DFT (r2SCAN) gives CaAl2Ge2 [Pnma] a volumetric mass density of 3.65 g/cc, an energy above the convex hull of competing phases of 103 meV atom⁻¹, a cohesive energy of the solid of 3.78 eV/atom and a D(E$_F$) of 0.05 per eV per atom.
r2SCAN with the gap of HSE06, with independent particles predicts that Rb$_2$Te$_4$Zn$_3$ [Ibam] has an imaginary part of the film's refractive index at 248 nm of 1.69 and a refractive index n of the film at 248 nm of 2.79.
G0W0@r2SCAN (with r2SCAN's spin-orbit coupling added) predicts that Al$_2$Te$_4$Zn [I-4] has a calculated G0W0+SOC direct band gap of 2.74 eV and a calculated ΔE$_g$ (direct minus fundamental, SOC-corrected G0W0) of 0.00 eV.
DFT (r2SCAN) predicts that HfO$_4$Pt [P2/m] (temperature: 300) has a maximum directional lattice thermal conductivity at 300 K from the Boltzmann transport equation with r2SCAN of 48.91 W/(m K), an average lattice thermal conductivity κ$_L$ at 300 K without isotope scattering (Boltzmann transport equation, r2SCAN) of 22.33 W/(m K), a τ$_{4ph}$⁻¹/τ$_{tot}$⁻¹ for heat-carrying modes (r2SCAN-BTE, T = 300 K) of 6.0 %, a Λ$_{50}$ at 300 K (phonon BTE, r2SCAN) of 72.8 nm, a r2SCAN-BTE κ$_l$ ∥ a at 300 K of 13.90 W/(m K) and a lattice thermal conductivity along the b axis at 300 K (BTE, r2SCAN) of 48.91 W/(m K).